Calculated properties

1. AsNpTe in P4/nmm, Sb dopant on a Te site (SbTe), x_Sb = 25%: r²SCAN (remark: doubtful: the cell isn't fully relaxed) density of states within about 0.4 eV of the Fermi level 0.799 states/eV per atom, spin polarisation near the Fermi level 70.05 %, net spin moment of the cell 14.42 μB, largest spin moment on one atom 3.718 μB
2. CoFeNi4S8 in I-4m2, neutral antisite Co on the Ni sublattice (CoNi), 28 atoms per supercell: r²SCAN mean outward shift of the defect site's first shell of neighbours -0.029 Å, largest shift of a host atom 0.035 Å
3. C5Ge7 in Cm: r²SCAN lattice constant a 12.21 Å, lattice constant b 3.151 Å, lattice constant c 9.494 Å
4. Sr3Mg2Au3Sn in Amm2, (110) surface, 8.2 Å film: r²SCAN+D3(BJ)+SOC work function 2.88 eV
5. GeSSe7Sn3 in P3m1: DD-RSH-CAM computed widest gap near the Fermi level 0.885 eV, computed gap between filled and empty levels 0.885 eV
6. CN6Ta5W2 in P3m1: HSE06 energy of formation -0.79 eV/atom
7. ZrPd3 in Pm-3m: revTPSS (remark: doubtful: the average over energy may be far from the value at the Fermi level itself, and can even change the other way) density of states within about 0.4 eV of the Fermi level 0.718 states/eV per atom
8. FeNi2Pd3 in P2/m: HSE06 (remark: doubtful: it relaxed to a cell whose proportions differ from the given one's by over 8%) density of states within about 0.4 eV of the Fermi level 0.346 states/eV per atom, spin polarisation near the Fermi level -51.16 %, largest spin moment on one atom 3.716 μB
9. Mn3Nb2Pt in R-3m: HSEsol density of states within about 0.4 eV of the Fermi level 0.555 states/eV per atom
10. Ce2MgSi2 in P4/mbm, neutral antisite Si on the Mg sublattice (SiMg), 30 atoms per supercell: PBEsol mean outward shift of the defect site's first shell of neighbours 0.041 Å, largest shift of a host atom 0.141 Å
11. CaF6GaLi in P312, (11-20) face, film 7.6 angstroms in thickness: sX-LDA ionization energy 10.65 eV
12. Cu2Nb in P6/mmm, (10-11) face, film 10.5 angstroms in thickness: r²SCAN mean distance to the nearest neighbour 2.474 Å, distance between the film's outermost nuclei 8.942 Å, shortest distance between two atoms 2.458 Å
13. BaO6PtTe in P312, (11-20) face, film 5.3 angstroms in thickness: r²SCAN+rVV10 (remark: doubtful: the cells may differ in a second way, such as a distortion that only some of them made, so their differences needn't come from the stated change) electron affinity 6.03 eV
14. Pd7Pt2 in P-62m, (10-10) face, film 6.6 angstroms in thickness: r²SCAN+SOC density of states within about 0.2 eV of the Fermi level 1.932 states/eV per atom
15. HfZrS2Se2 in P21/m, sheet, 4 layers: MS1 (remark: doubtful: the k-points may have missed a band edge, or a crossing of bands) computed band gap 0.96 eV
16. copper(I) nitrate in R-3c, Ag dopant on a Cu site (AgCu), substitution level 1/8: LC-ωPBE computed widest gap near the Fermi level 6.553 eV, computed gap between filled and empty levels 6.553 eV